{"formula": "a Ga dangling bond (backed by three N) with added H near the interface of SiO2 on the polar faces of GaN", "case": "0.7 Å into the GaN from interface 1, the Ga face, (0001), of GaN against SiO2", "xc": "HISS", "remark": "one site in one model; a lower structure may be missing; the passivant doesn't stay bonded at the defect; the defect moves or rebonds away from this site; its depth differs with its charge; the same calculation in HSE06 missed its lab check", "+2/0 trap level above the GaN valence band edge [eV]": 1.98}
{"formula": "interstitial H near the interface of pseudomorphic Al0.25Ga0.75N on GaN(0001)", "case": "2.5 Å into the GaN from interface 2, the N face, (000-1), of GaN against Al0.25Ga0.75N, bonded to 1 N at charge +1, bonded to 3 Ga at charge -1", "xc": "HISS", "remark": "one site in one model; one charge is only metastable; the same calculation in HSE06 missed its lab check", "+1/0 trap level above the GaN valence band edge [eV]": 4.29}
{"formula": "N dangling bond bonded to three Ga in the Al2O3/GaN(0001) interfacial region", "case": "at a depth of 1.2 Å in GaN, measured from interface 2 between its N face (000-1) and Al2O3", "xc": "HSE06 hybrid DFT", "remark": "one site in one model; this method failed its lab check on Si and SiC", "0/-1 trap level above the GaN valence band edge [eV]": 1.28}
{"formula": "N vacancy near the Si3N4/GaN interface, polar faces of GaN", "case": "in GaN, 3.9 Å from interface 1 (GaN (0001), Ga face, against Si3N4), 4 Ga neighbours", "xc": "HISS", "remark": "one site in one model; a metastable level in HSE06; the same calculation in HSE06 missed its lab check", "+3/+2 trap level above the GaN valence band edge [eV]": 0.91, "+2/+1 trap level above the GaN valence band edge [eV]": 0.83}